Calculated properties

C$_{8}$H$_{4}$ClN$_{2}$OTl(012) surface (#14), H termination above TlH$_{2}$ and C, from the bulk band edges by r2SCAN+rVV10 → ionization potential 5.13 eV
ZnInGaSe4 (I-4), (110) surface, ending in half a plane of InSe2 over Se, from the bulk band edges by HSE06 → ionization potential 6.33 eV
FeSeS(101) surface (#31), Se termination above Fe, from the bulk band edges by HSE06 → ionization potential 5.36 eV
double perovskite WCoBa2O6, (100) face, O-terminated, with 2 Ba beneath, from the bulk band edges by r2SCAN+U → ionization potential 3.65 eV
K$_{6}$CoS$_{4}$(11$\bar{2}$0) surface (#186), K termination above KS, from the bulk band edges by HSE06 → ionization potential 3.13 eV
As$_{5}$Te$_{7}$I(10$\bar{1}$) surface (#8), Te termination above Te and Te, from the bulk band edges by HSE06 → ionization potential 4.97 eV
IrSb2 (P21/c), (010) surface, ending in Sb over Ir, from the bulk band edges by r2SCAN → ionization potential 5.05 eV
hexagonal La(OH)3 (P63/m), (11-20) surface, ending in 2 H over O and O, from the bulk band edges by HSE06 → ionization potential 6.45 eV